Calculated properties

Crystal; Space group; Functional; Remark; Highest zone-center phonon [cm⁻¹]
In4Ga3P5Bi2; #160; PET-OMat-S (machine-learned potential); without LO-TO splitting; 218